Computed values

Ba3 O13 V4 (C2/c, No. 15) was studied in r²SCAN, where its frequency of the most intense Raman mode equals 968 cm⁻¹, its integrated intensity of the strongest Raman line as a percentage of the total equals 22, its scattering efficiency per unit path length and solid angle of the strongest Raman peak equals 190 ×10⁻⁹ per cm per sr, its sum of the scattering efficiencies of all Raman lines equals 860 ×10⁻⁹ per cm per sr and its average high-frequency dielectric constant ε∞ equals 3.32.
La3 O3 Sb1 (C2/m, No. 12) was studied in r²SCAN, where its frequency of the most intense Raman mode equals 265 cm⁻¹, its integrated intensity of the strongest Raman line as a percentage of the total equals 23, its scattering efficiency per unit path length and solid angle of the strongest Raman peak equals 3400 ×10⁻⁹ per cm per sr, its sum of the scattering efficiencies of all Raman lines equals 15000 ×10⁻⁹ per cm per sr and its average high-frequency dielectric constant ε∞ equals 8.02.
Bi3 O6 Sc1 (R-3, No. 148) was studied in r²SCAN, where its frequency of the most intense Raman mode equals 99 cm⁻¹, its integrated intensity of the strongest Raman line as a percentage of the total equals 35, its scattering efficiency per unit path length and solid angle of the strongest Raman peak equals 1200 ×10⁻⁹ per cm per sr, its sum of the scattering efficiencies of all Raman lines equals 3500 ×10⁻⁹ per cm per sr and its average high-frequency dielectric constant ε∞ equals 5.44.
Ag1 Ca1 F6 In1 (P42nm, No. 102) was studied in r²SCAN, where its frequency of the most intense Raman mode equals 508 cm⁻¹, its integrated intensity of the strongest Raman line as a percentage of the total equals 33, its scattering efficiency per unit path length and solid angle of the strongest Raman peak equals 21 ×10⁻⁹ per cm per sr, its sum of the scattering efficiencies of all Raman lines equals 63 ×10⁻⁹ per cm per sr and its average high-frequency dielectric constant ε∞ equals 2.29.